Within r2SCAN+U, Fe4O5F3 (Pc) is found to have a net spin moment of 0.00 μ_B/atom.

rhombohedral Sc$_2$Co$_3$Cu (R$\bar{3}$m) was studied in r²SCAN, where its net spin moment equals 0.56 μ_B/atom.

Within r²SCAN, beta-Mn$_3$Al$_9$Si is found to have a net spin moment of 0.41 μ_B/atom.

Within r2SCAN+rVV10, orthorhombic Am$_2$OCl$_8$ (Immm) is found to have a net spin moment of 0.00 μ_B/atom.